Simulation summary

## GdTi2Ir2 [I4/mmm, No. 139]
MACE-MPA-0 (machine-learned potential) results
atomic volume: 20 Å³ per atom

## Ba2CaMgPb2 [P2_1/c, No. 14], superlattice, 2/2 stacking
GGA-PBEsol results
enthalpy of formation: -0.6 eV/atom

## Ti2W4MnCo [P-4m2, No. 115], superlattice, 1/1 stacking
DFT-LDA results
magnetic moment per atom: 0.0 μB per atom

## magnesium gallium selenide (MgGa2Se4) [P-42m, No. 111]
r²SCAN results
enthalpy of formation: -0.9 eV/atom

## Rh3Pt [I4/mmm, No. 139]
GGA-PBEsol results
enthalpy of formation: 0.0 eV/atom

## Ti2Sb [P6_3/mmc, No. 194]
GGA-PBEsol results
atomic volume: 18 Å³ per atom

## Mg4ZnSiAl4 [Pmma, No. 51], superlattice, 2/2 stacking
PET-OMAD-S (machine-learned potential) results
enthalpy of formation: 0.0 eV/atom

## FeCoZnSi [P4/mmm], 1 + 1 superlattice
PET-OMat-S (machine-learned potential) results
atomic volume: 11 Å³ per atom

## LaAuCuGa2 [P4/nmm, No. 129]
WC results
D(E) averaged from about 0.4 eV below to about 0.4 eV above E_F: 0.551 states/eV per atom

## RbCsKCu3P2 [R-3m, No. 166], superlattice, 2/2 stacking
PET-OMat-S+D3(BJ) (machine-learned potential) results
C44: 11.54 GPa
ν (Hill average): 0.349
longitudinal acoustic velocity (polycrystalline average): 3.026 km s⁻¹
v_t (polycrystal): 1.457 km s⁻¹
Debye temperature (elastic): 166.9 K

## Sn2ZnCdTe4 [P3m1, No. 156], superlattice, 1/1 stacking
optPBE-vdW results
directionally averaged hole effective mass (harmonic mean): 0.908 mₑ
maximum zone-centre vibrational frequency of the computational cell: 174.9 cm-1

## HfTiBr6 [P-31m, No. 162]
rev-vdW-DF2 results
atomic volume: 29 Å³ per atom